Calculated properties

[RPBE//r²SCAN+rVV10] β-Si3N4(0001) terminated with 6.0 NH2 and 6.0 NH groups per nm², reaction N-H* + Mo(NtBu)2(NMe2)2 → N-Mo(NtBu)2(NMe2)* + HNMe2 (first ligand exchange), periodic surface cell, 1.50 nm² (remark: not checked against measurements; includes a rearrangement after desorption): energy cost of desorbing the gaseous product from the surface = -1.53 eV
[r²SCAN+rVV10] amorphous SiO2 with 4.1 OH/nm², reaction O-H* + HfCp2Cl2 → O-Hf(C5H5)2Cl* + HCl (HfCp2Cl2 = dichlorobis(cyclopentadienyl)hafnium) at a full inhibitor layer of acetic acid (bound by AcOH + OH* → C2H3O2* + H2O; 3.4 per nm²), simulation cell cross-section 1.45 nm² (remark: not checked against measurements; a spectator ligand has slipped on or left its metal; one patch of a glass that a learned potential made; the slab has a lower form): energy change of reaction from isolated reactants to adsorbed products = 0.91 eV, energy of the separated products relative to the separated reactants = 1.29 eV
[harmonic transition-state theory on optB88-vdW//rev-vdW-DF2] the reaction Ta(NH3)Cp(CO)2* → TaCp(CO)2* + NH3* on N-terminated ε-TaN(10-11) (remark: the same calculation in rev-vdW-DF2 missed its lab check on barriers; the barrier may be far too high, as the path may not begin at the reactant's lowest pose; only an estimate, as no saddle converged): log10 of the backward rate constant in site⁻¹ s⁻¹ at 300 °C and unit coverages = 3.4
[r2SCAN] molybdenum phosphide (space group P-6m2), isolated 1.11 nm thick (0001) slab, 7 atomic layers, Mo-terminated on both sides, ordered N adlayer of 5.5 atoms/nm² on the top surface, T = 300 K, transport along [11-20], projected onto atomic spheres: fraction of the ballistic conductance carried by layer 6 from the top (P) = 1.0 %, fraction of the ballistic conductance carried by layer 7 from the top (Mo) = 28.3 %
[r²SCAN on HSE06 geometries] IGZO (space group P2/m), Al-Zn pair (Al_Ga–Zn_Ga), Ga and Zn ordered in rows, charge 0, spin 1/2, about Cs symmetry, nucleus: Ga with 5 O at 1.88 to 2.19 Å, 4.06 Å from the atom with the most spin, mean of 2 alike: C_Q(⁶⁹Ga) = 11.1 MHz, ∫(ρ↑ − ρ↓) dV over the atom's Voronoi cell = 0.000 electrons
[r²SCAN with semicore states] amorphous In-Ga-Zn-O (In:Ga:Zn = 3:2:1), O atom (bonded to 2 In, 1 Ga and 1 Zn at 1.86 to 2.44 Å), pristine structure from quench run 2 (remark: such values missed their lab check; a learned potential made the glass): ¹⁷O quadrupolar coupling constant C_Q = -3.73 MHz
[transition-state theory on r²SCAN+rVV10] Ru(0001) clean surface, reaction SiH2Cl* → SiH2* + Cl* (further dissociation; following SiH2Cl2 → SiH2Cl* + Cl*; the grafted Si is bonded to three Ru of the surface), periodic surface cell, 1.01 nm² (remark: not checked against measurements; a ligand had already left the adsorbed group, unlike in the equation; the starting fragment isn't quite the equation's): log k (base 10, s⁻¹), 100 °C = 7.4, log k (base 10, s⁻¹), 200 °C = 8.0, log k (base 10, s⁻¹), 300 °C = 8.4, log k (base 10, s⁻¹), 400 °C = 8.7
[PBEsol] Ge(100)-(2×1) surface made up of H–Ge–Ge–OH dimers with all OH groups on one side of the row, band of the antisymmetric C-H stretch of CH3 bonded to N (the higher in wavenumber of 2 such; 3 modes per cell) at the reacting site after the step O-H* + Hf(NMe2)4 → O-Hf(NMe2)3* + HNMe2, supercell cross-section 1.3 nm² (remark: the product may have lower forms): harmonic freq. (intensity-weighted avg.) = 3012 cm-1
[r²SCAN+rVV10//rev-vdW-DF2] Al(CH3)2Cl/Cu(111) adsorption system (remark: the same calculation in rev-vdW-DF2 missed its lab check on binding energies): ΔG_ads (harmonic approximation, 200 °C, 10 Pa) = -0.07 eV, ΔG_ads (harmonic approximation, 300 °C, 10 Pa) = 0.18 eV, ΔG_ads (harmonic approximation, 400 °C, 10 Pa) = 0.44 eV
[HSE06] FeSi-type ruthenium monosilicide, interstitial Na (Na_i) (remark: the guest may have taken a host atom's site; this charge state isn't settled): shortest Na–Si bond length, q = -1 = 2.33 angstrom
[ωB97X-D3(BJ)] the gas-phase ligand exchange Nb(CH3)3Cl2 + AlCl3 → Nb(CH3)2Cl3 + Al(CH3)Cl2: length of the reacting Nb–C bond in the first reactant = 2.13 angstrom, Mayer bond order (MBO) of the reactive Nb–C bond in the first reactant = 1.13, Nb partial charge in the first reactant (Hirshfeld scheme) = 0.79 e, r(Al-Cl) for the reacting bond of reactant 2 = 2.07 angstrom, MBO of the reacting Al–Cl bond in reactant 2 = 1.27, charge on the aluminum centre in the second reactant by Hirshfeld partitioning = 0.54 e
[r²SCAN+rVV10] HfI4 adsorbed on bare Mo(110), coverage 0.89 per nm², intact (remark: partly dissociated, with a bond stretched by over 18%): net Bader charge of the adsorbate = -0.82 e, ΔWF on adsorption = -0.91 eV
[r2SCAN] Ga dangling bond (backed by two As and one O) with added OH near the interface of Al2O3 on cation-terminated In0.5Ga0.5As(001), 0.4 Å into In0.5Ga0.5As from interface 1 (cation-terminated top (001) face of In0.5Ga0.5As, in contact with Al2O3) (remark: one site in one model; the site was built around H, so may be tight; a lower structure may be missing; not checked against measurements): binding energy (positive if bound) relative to a free OH radical, charge 0 before and after = 4.22 eV, binding energy (positive if bound) relative to a free OH radical (Fermi level at the VBM of In0.5Ga0.5As) = 3.66 eV, binding energy (positive if bound) relative to a free OH radical (Fermi level at mid-gap of In0.5Ga0.5As) = 3.76 eV, binding energy (positive if bound) relative to a free OH radical (Fermi level at the CBM of In0.5Ga0.5As) = 3.85 eV
[harmonic transition-state theory on RPBE//rev-vdW-DF2] dissociation of adsorbed SiH2I2 into SiHI2* and H* on Si-terminated t-WSi2(112) (tetragonal) (remark: the reactant is unbound in this method, so this means little): log10 k_fwd (s⁻¹) at 200 °C = 10.1, log10 k_fwd (s⁻¹) at 300 °C = 10.5, log10 k_fwd (s⁻¹) at 400 °C = 10.8
[ωB97M-V without VV10//ωB97X-D3(BJ)] gaseous Ru(allyl)Br(CO), name: (allyl)bromo(carbonyl)ruthenium (remark: not checked against measurements): isotropic static electronic polarizability = 16.3 Å^3
[a collision-limit estimate on CCSD(T)//PBE0-D3(BJ)] gas-phase reaction PbH2 → PbH + H (remark: not checked against measurements; spin-orbit coupling is treated only roughly): log₁₀ of the upper-bound high-pressure-limit rate coefficient in s⁻¹ at 200 °C = -7.5, log₁₀ of the upper-bound high-pressure-limit rate coefficient in s⁻¹ at 300 °C = -3.4, log₁₀ of the upper-bound high-pressure-limit rate coefficient in s⁻¹ at 400 °C = -0.6